Simulation summary

## GeO2 (germanium oxide) [P-3m1, #164]
DFT-LDA results
remark: doubtful: it includes the strain energy of another functional's geometry
ΔE relative to the rutile structure: 178.5 meV per atom

## anatase titanium(IV) oxide [I41/amd, #141]
MACE-MPA-0+D3(BJ) (machine-learned potential) results
ΔE relative to the rutile structure: -3.61 meV per atom

## α-PbO2-type magnesium dihydride
DFT-LDA results
remark: doubtful: it includes the strain energy of another functional's geometry
ΔE relative to the rutile structure: -2.22 meV per atom